Simulation summary

r²SCAN+rVV10 gives In$_{7}$GaSe$_{8}$ [R3m] a conduction-band effective mass of 0.12 m_0.
r2SCAN predicts that RbScTe$_{2}$ [P6$_{3}$/mmc] has a conduction-band effective mass of 0.68 m_0.
rVV10 gives LiCN$_{4}$H$_{2}$O [P-1] (remark: doubtful) a conduction-band effective mass of 4.96 m_0.
vdW-DF2 gives GaSiO$_{3}$ [P-31m] a conduction-band effective mass of 0.39 m_0.
r2SCAN predicts that RbLiCdTe$_{2}$ [I-4m2] has a conduction-band effective mass of 0.19 m_0.
r2SCAN predicts that CoFCl [P2$_{1}$/m] (remark: doubtful) has a conduction-band effective mass of 9.22 m_0.
AM05 predicts that Ca3Y3As2PS3 [Cm] (remark: doubtful) has a conduction-band effective mass of 0.28 m_0.
r2SCAN predicts that CsHgFCl$_{2}$ [P2$_{1}$/m] has a conduction-band effective mass of 0.59 m_0.
HSE06 predicts that GaAl$_{2}$PSb$_{2}$ [Cm] has a conduction-band effective mass of 0.25 m_0.
LDA gives Be$_{3}$ZnCd$_{2}$Se$_{3}$Te$_{3}$ [P31m] a conduction-band effective mass of 0.14 m_0.
HSE06+D3 predicts that an isolated sheet of boron monoselenide [P-3m1] (layer count 3) has a conduction-band effective mass of 0.33 m_0.
MGGAC gives LiScPdSn [F-43m] a conduction-band effective mass of 0.83 m_0.
TASK gives an isolated sheet of Au$_{2}$BrI [P4$_{2}$cm] (layer count 2) a conduction-band effective mass of 1.20 m_0.
r2SCAN gives BeIn$_{2}$SiN$_{4}$ [I-42m] a conduction-band effective mass of 0.22 m_0.
r2SCAN predicts that Cs$_{3}$NaTe$_{4}$ [Immm] has a conduction-band effective mass of 0.29 m_0.
LDA gives Be2Zn2TeS3 [Cm] (remark: doubtful) a conduction-band effective mass of 0.40 m_0.
PBEsol gives SnSiC$_{4}$N$_{8}$ [P-43m] a conduction-band effective mass of 2.37 m_0.
PBEsol predicts that MgHgZn2SeS3 [Cm] has a conduction-band effective mass of 0.13 m_0.
TM gives SrAs$_{2}$Se$_{2}$S$_{2}$ [P1] a conduction-band effective mass of 0.32 m_0.
PBEsol predicts that BaMgS$_{2}$ [Pnma] has a conduction-band effective mass of 0.49 m_0.
HSE06 predicts that LuS$_{2}$ [C2/m] has a conduction-band effective mass of 0.40 m_0.
r2SCAN predicts that LiNbO3-type MgTiO3 [R3c] (remark: doubtful) has a conduction-band effective mass of 1.92 m_0.
LDA gives Al$_{2}$Si$_{2}$P$_{3}$Br$_{3}$ [P31m] (remark: doubtful) a conduction-band effective mass of 1.34 m_0.
rSCAN gives SrCaAg$_{2}$O$_{4}$ [P-1] a conduction-band effective mass of 0.36 m_0.